- polar Pca2₁ phase of ZrO2 with 6.25 cat.% Lu and compensating vacancies on 1.56% of O sites, fully relaxed Zr30Lu2O63 supercell, one special quasi-random structure: r²SCAN+rVV10 (remark: not checked against measurements) computed band gap (counting any defect levels) 3.7 eV
- P21/c monoclinic phase of HfO2 with La dopants at 6.25% of cation sites and charge-neutralizing O vacancies at 1.56% of sites, in-plane lattice fixed to the polar phase's (001) plane at +1% biaxial strain, most stable orientation of this phase, one Hf30La2O63 special quasirandom structure: LDA (remark: not checked against measurements) min(a_pc, b_pc, c_pc) 5.053 Å, median of the three pseudocubic lattice parameters 5.184 Å, longest cell edge in the pseudocubic setting 5.263 Å
- pre-reactive complex of the abstraction ScCl3 + SiCl3 → ScCl2 + SiCl4 in the gas phase, spin multiplicity 2: r²SCAN-D4//ωB97X-D3(BJ) (remark: not checked against measurements) relative enthalpy ΔH at 298 K (isolated reactants taken as zero) -66.2 kJ/mol
- (2×1)-reconstructed Si(100) with each dimer atom capped by a single H compared with amorphous SiO2 bearing 4.1 OH/nm², initial uptake of tricarbonyl(trimethylenemethane)ruthenium after the inhibitor acetic acid (100 Pa; a layer with a one-molecule gap in each cell wherever it stays), precursor supplied at 10 Pa: transition-state theory on r²SCAN+rVV10 (no better than guessing on published processes) (remark: this method missed its lab check on sticking probabilities; first steps on ideal surfaces, not a film's selectivity; one patch of a glass that a learned potential made; the limits are for a further step that takes 1 s or no time; the reference surface relaxed to a lower form; the slab has a lower form; this approach missed its lab check on selectivity; uptake on H-terminated Si is rough) lower bound on log10 of the ratio of the uptake rate on H-terminated Si to that on SiO2 at 250 °C -2.0, log10 uptake rate ratio (H-terminated Si/SiO2, 250 °C, upper bound) 0.3
- interstitial O at the (10 -9 -1 7)/(5 -11 6 7) asymmetric grain boundary (22°) of hcp Ru, MLIP stability rank 11/136 (rank 1 most stable), solute coverage 0.84 atoms/nm²: LAK + Landauer transport (remark: the same calculation in r2SCAN missed its lab check on pure metals' clean boundaries; the solute changed the boundary's structure) ΔRA relative to the clean boundary 0.012 fΩ m², ASR (area-specific resistance) 0.676 fΩ m², ⟨R⟩ for electrons impinging from the (10 -9 -1 7) grain 51.3 %, ⟨R⟩ for electrons impinging from the (5 -11 6 7) grain 52.4 %, Landauer conductance divided by cross-sectional area 0.7671 ×10¹⁵ S/m²
- monoclinic HfO2 in P21/c, interstitial P: DD-RSH-CAM (remark: a lower state may be missing; an unsure finite-size correction; this method missed its lab check) charge-state transition level (5+/3+) referenced to the VBM 2.49 eV, charge-state transition level (5+/3+) under the CBM 4.29 eV
- CoCp2 adsorbed on Al/Co-terminated CoAl(110): detailed balance with unit sticking on optB88-vdW//rev-vdW-DF2 (remark: the same calculation in rev-vdW-DF2 missed its lab check on binding energies; the program warned about an electronic state) log10 of the thermal desorption rate constant k_des in s⁻¹ at 200 °C 5.7, log10 of the thermal desorption rate constant k_des in s⁻¹ at 300 °C 8.0, log10 of the thermal desorption rate constant k_des in s⁻¹ at 400 °C 9.5
- CaBe2Ge2-type SrPt2As2, geometry optimized at the r²SCAN level: PBEsol + Boltzmann transport with a constant mean free path (remark: not checked against measurements) Δρ_⊥/ρ_0 (orbital, averaged over three axes, Bλ = 100 T·nm) 2.2 %, Δρ_⊥/ρ_0 (orbital, averaged over three axes, Bλ = 1000 T·nm) 55 %, orbital magnetoresistance with field parallel to current (average of three axes, B times mean free path = 100 T nm) 1.1 %, orbital magnetoresistance with field parallel to current (average of three axes, B times mean free path = 1000 T nm) 15 %
- gas-phase dissociation ZrCpBr⁺ → ZrBr + Cp⁺: ωB97M-V//ωB97X-D3(BJ) (remark: not checked against measurements; a ground state's spin is unsure) dissociation energy D_0 7.09 eV
- low-density amorphous InGaZnO4 (4.75 g/cm³), O atom (bonded to 3 Ga; 2.79 Å from the defect) at an O vacancy (charge +2; the missing O was bonded to 2 Ga and 1 Zn; nearest metals Ga at 2.5 Å, Ga at 2.9 Å, Zn at 3.0 Å, Ga at 3.6 Å and In at 3.8 Å): r²SCAN (remark: not checked against measurements; a learned potential made the glass; without the cell's charged background, about 0.2 eV higher per unit of positive charge; with the core hole its sign may differ) O 1s binding energy shift without final-state effects, relative to the O average in the defect-free film 0.20 eV, change in the atom's initial-state O 1s binding energy on introducing the defect 0.76 eV
- B1 magnesium monoxide, fluorine incorporated on the oxygen sublattice paired with nitrogen incorporated on the oxygen sublattice (F_{O}–N_{O}), lowest-energy configuration for each charge state: HSE (remark: the supercell may bias an open shell's anisotropy; not checked against measurements) ΔE_f (q = +1, E_F = E_VBM) at a hydrostatic volume change ΔV/V_0 = -1.5% 79 meV, ΔE_f (q = +1, E_F = E_VBM) at a hydrostatic volume change ΔV/V_0 = +1.5% -79 meV, formation energy shift for q = +1 at E_F = E_V under -2% in-plane biaxial strain on (001), energetically preferred orientation 174 meV, formation energy shift for q = +1 at E_F = E_V under +2% in-plane biaxial strain on (001), energetically preferred orientation -129 meV, formation enthalpy change of the defect in charge state +1 with uniaxial loading along [110] to -1% strain, preferred orientation, Fermi energy at the valence-band edge 40 meV, formation enthalpy change of the defect in charge state +1 with uniaxial loading along [110] to +1% strain, preferred orientation, Fermi energy at the valence-band edge -17 meV
- β-Si3N4(0001) covered with NH2 (6.0 nm⁻²) and NH (6.0 nm⁻²), band of the rock of CH3 bonded to C (the 2nd highest in wavenumber of 3 such; 2 modes per cell) at the reacting site after the step N-H* + Hf(NEtMe)4 → N-Hf(NEtMe)3* + HNEtMe, computational cell 1.5 nm² in area: GGA-PBEsol (remark: not checked against measurements; the product may have lower forms) per-cell infrared absorption intensity for light polarized normal to the surface 1.9 km/mol
- bare CoSi2(111) slab whose topmost trilayer is Si–Co–Si, C atom (bonded to 3 H and C) of intact adsorbed BuSH, adsorption density 0.91 nm⁻²: r²SCAN on r²SCAN+rVV10 geometries net Bader charge of the carbon atom in the ground state 0.01 e
- hafnium zirconate in Pc, interstitial calcium diffusion, an ordered alloy, path: the lowest for long-range travel along one line, charge +2: GGA-PBEsol (remark: depends on the cell's size; a rival form or path lies close; not checked against measurements) pressure derivative of the migration barrier, dE_m/dP 2.9 Å^3, ∂E_m/∂ε_biax in the (001) plane, tensile strain positive -78 meV/%, strain sensitivity of the diffusion (migration) barrier, ∂E_m/∂ε, uniaxial stress along [100], tension positive -82 meV/%
- gaseous InCl2(OH2)⁻, singlet, anion of: aquadichloroindium: ωB97X-D3(BJ) central atom–ligand distance d(In–Cl) 2.598 Å, indium–oxygen distance 2.836 Å, ∠Cl–In–Cl 96 °, ∠Cl–In–O 71 °
- free-standing (101)-cut membrane of rutile-structured SnO2 (P42/mnm) comprising 6 cationic layers, each face with 1 extra O in peroxide form per 27 Å² surface cell: r²SCAN+rVV10 (remark: not checked against measurements) ⟨q_Bader⟩ of cations in cation layer 1 (surface layer = 1, average of both faces) 2.48 e, ⟨q_Bader⟩ of cations in cation layer 2 (surface layer = 1, average of both faces) 2.60 e, ⟨q_Bader⟩ of cations in cation layer 3 (surface layer = 1, average of both faces) 2.60 e
- B4 zinc monoxide, ruthenium incorporated on the zinc sublattice (Ru_{Zn}), lowest-energy configuration for each charge state: r²SCAN (remark: not checked against measurements) P_min (q = +2, E_F at VBM), lowest principal value of the elastic dipole tensor P_ij (P > 0 for expansion) 6.6 eV, intermediate principal value of the elastic dipole tensor (positive = expansive) for charge state +2, Fermi level at the VBM 11.7 eV, most positive principal value of the elastic dipole tensor for charge state +2, Fermi level pinned at the VBM (positive for an expansive defect) 11.7 eV
- step H2O* + Cl* → HCl* + OH* on Al3Ti(110) with Al termination: optB88-vdW//rev-vdW-DF2 (remark: the same calculation in rev-vdW-DF2 missed its lab check; a lower minimum lies just before the saddle) activation energy E_a (reference: reactants adsorbed separately) 0.51 eV
- amorphous Ga-Zn oxide (Ga:Zn = 1:1), Ga atom (neighbours O at 1.82, 1.82, 1.85 and 1.90 Å; nearest metal Zn at 3.07 Å; 4.17 Å from the defect) at an O vacancy holding two H (charge +1; as H2; the missing O was bonded to 2 Ga and 2 Zn; nearest metals Ga at 1.9 Å, Zn at 2.4 Å, Zn at 3.0 Å, Zn at 3.0 Å and Ga at 3.1 Å): r²SCAN (remark: not checked against measurements; a learned potential made the glass; this method's Ga and In couplings were 30 to 70% too small in two measured radicals; the isotropic part lacks core polarization; this form is never the stable one in HSE06) isotropic hyperfine coupling a_iso of gallium-69 62.4 MHz, smallest-magnitude principal value of the ⁶⁹Ga hyperfine tensor 60.4 MHz, intermediate-magnitude principal value of the ⁶⁹Ga hyperfine tensor 60.5 MHz, principal value of A(⁶⁹Ga) with the largest magnitude 66.3 MHz
- gaseous ZrH3, name: zirconium trihydride: ωB97X-D3(BJ) harmonic frequency ω_1 (of 6 modes, lowest first) 202 cm⁻¹, harmonic frequency ω_2 (of 6 modes, lowest first) 655 cm⁻¹, harmonic frequency ω_3 (of 6 modes, lowest first) 656 cm⁻¹, harmonic frequency ω_4 (of 6 modes, lowest first) 1634 cm⁻¹, harmonic frequency ω_5 (of 6 modes, lowest first) 1635 cm⁻¹, harmonic frequency ω_6 (of 6 modes, lowest first) 1675 cm⁻¹
- a-Si:H supercell of composition H12Si108 (hydrogen atomic fraction 10%), one NH3 molecule, lowest-energy interstitial site of one cell, centre 2.37 Å from the nearest pristine host atom, shortest contact with the host N···Si 2.13 Å: PBE0-D3(BJ) on r²SCAN+rVV10 geometries (remark: not checked against measurements; a learned potential made the glass) ΔE_sol (free gas → dissolved state, negative if exothermic) -0.25 eV
- C15 LaOs2 in Fd-3m, geometry optimized at the r²SCAN level: LAK + Boltzmann transport with a constant mean free path (remark: not checked against measurements) Δρ_⊥/ρ_0 (orbital, averaged over three axes, Bλ = 100 T·nm) 1.6 %, Δρ_⊥/ρ_0 (orbital, averaged over three axes, Bλ = 1000 T·nm) 31 %, orbital magnetoresistance with field parallel to current (average of three axes, B times mean free path = 100 T nm) 1.1 %, orbital magnetoresistance with field parallel to current (average of three axes, B times mean free path = 1000 T nm) 27 %
- gaseous TiF2Cl⁻, triplet, anion of: chlorodifluorotitanium: PBE0-D3(BJ)//ωB97X-D3(BJ) (remark: the singlet is spin-contaminated, so the true gap may differ much; a ground state's spin is unsure) ΔE_elec(singlet − triplet) 0.20 eV
- reaction RuF* → Ru* + F* on Ru/Si-terminated CsCl-type RuSi(110): optB88-vdW//rev-vdW-DF2 (remark: this method puts whole depositions too far uphill) reaction energy at infinite separation of the adsorbed species 0.02 eV
- polar Pca2₁ phase of Hf0.5Zr0.5O2 with 6.25 cat.% Y and compensating vacancies on 1.56% of O sites, film orientation (111), +1% biaxial strain, single quasi-random Hf15Zr15Y2O63 supercell, lowest unconstrained path located for switching 32 formula units: LDA (remark: not checked against measurements) polarisation switching barrier 28.4 meV per formula unit
- amorphous Al2O3 surface bearing 7.2 OH groups per nm², reaction O-H* + acetone → O-(acetone·H)*, 1.11 nm² of surface per supercell: r²SCAN+rVV10 (remark: not checked against measurements; includes a surface proton's move; one patch of a glass that a learned potential made; the slab has a lower form) reaction energy before product desorption, relative to the separated reactants -0.05 eV
- lone Sc adatom on suspended monolayer graphene with a Stone-Wales defect: RPBE on r²SCAN+rVV10 geometries (remark: the same calculation in r2SCAN+rVV10 missed its lab check) E_bind at the most favourable binding site, free-atom reference, positive when bound 2.51 eV, transition-state energy for penetration relative to the free atom 1.97 eV, lowest-energy-site energy with respect to an adatom on the pristine monolayer -1.65 eV, relative energy of the pass-through transition state (zero: adatom on pristine sheet) 2.83 eV
- rutile TiO2–HfO2 with (001) superlattice ordering, 3/3 cation-layer stacking, stress-free Amm2 structure, axes of the ideal rutile cell, a ≤ b: LDA (remark: not checked against measurements; functionals give different space groups; undoped rutile TiO2 comes out much too soft) mean Ti polar displacement ⟨u_a⟩ 0.047 Å, b component of the average Ti polar displacement 0.047 Å, c component of the average Ti polar displacement 0.000 Å
- C in Fd-3m, Al on C's site next to interstitial H, in its lowest form at each charge: r²SCAN (remark: the pair may not be bound) P_min (q = -1, E_F at VBM), lowest principal value of the elastic dipole tensor P_ij (P > 0 for expansion) 30.9 eV, intermediate principal value of the elastic dipole tensor (positive = expansive) for charge state -1, Fermi level at the VBM 34.4 eV, most positive principal value of the elastic dipole tensor for charge state -1, Fermi level pinned at the VBM (positive for an expansive defect) 63.7 eV
- α-cristobalite SiO2(101) surface with a single-silanol density of 4.9 nm⁻², reaction O-AlCl2* + H2O + H2O → O-AlCl(OH)* + HCl + H2O (co-reactant's ligand exchange; following O-H* + AlCl3 → O-AlCl2* + HCl; the grafted Al is bonded to one O and one OH of the surface), slab model with a 1.63 nm² lateral cell: r²SCAN+rVV10 (remark: not checked against measurements) adsorption energy of both molecules together, before reaction, negative if bound -1.65 eV, reaction energy from separated reactants to separated products 0.12 eV, energy of the adsorbed products relative to the separated reactants, before desorption -0.74 eV, E_des (both gaseous products together) 0.86 eV
- second intermediate in the aqueous cleavage of the Si-O bond of SiF3-OSi(OH)3 (a cluster model of SiO2) by water, 3 further explicit waters, in pure water, associative path; at this point: adduct: B3LYP-D4/C-PCM Si–O_LG distance (LG: leaving group) 1.651 Å
- 3C-SiC in F-43m, Ca on Si's site, charge +1, 3 unpaired electrons, no free-carrier scattering, 1e20 defects/cm³: r²SCAN + T-matrix and Boltzmann transport (remark: this method missed its lab check on dopants that give free carriers; the defect's scattering is probably a little low; leaves out scattering by the defect's spin or reorientation; may not be converged in the phonon mesh) 300 K lattice thermal conductivity with phonon MFPs boundary-limited to 20 nm 28.6 W/m·K, 300 K lattice thermal conductivity with phonon MFPs boundary-limited to 100 nm 60.1 W/m·K, 300 K lattice thermal conductivity with phonon MFPs boundary-limited to 1000 nm 92.7 W/m·K